DFT results

* rhombohedral Ba4N2FBr (No. 166): DFT (r2SCAN) (remark: without LO-TO splitting) highest phonon wavenumber at q = 0 (without LO–TO splitting) 420 cm⁻¹